With r2SCAN on r2SCAN+rVV10 geometries, we obtain for intact adsorbed N2O on clean Mo(110) surface (areal coverage of 0.89 per square nanometer) (remark: at best metastable, as a reacted form is lower) a work function with the adsorbate of 4.82 eV.

With r2SCAN on r2SCAN+rVV10 geometries, we obtain for intact adsorbed BMe3 on 0.25 ML O(hcp)/Ru(0001)-(2×2) (areal coverage of 0.99 per square nanometer) a work function with the adsorbate of 5.32 eV.

Calculations on reacted MoO2Cl2 (split into ClMoO2 (on Si and Ti) and Cl (on Ti)) on TiSi2(001) (Strukturbericht C54, clean surface) (areal coverage of 0.64 per square nanometer) with r2SCAN on r2SCAN+rVV10 geometries (remark: the thin slab distorts; the surface is metastable, as it has a lower form; other products may be lower) yield a work function with the adsorbate of 4.26 eV.

With r2SCAN on r2SCAN+rVV10 geometries, we obtain for reacted N2O (split into N2 (on Ti) and O (on Ti)) on TiN(100) (clean surface) (areal coverage of 0.86 per square nanometer) (remark: other products may be lower) a work function with the adsorbate of 3.64 eV.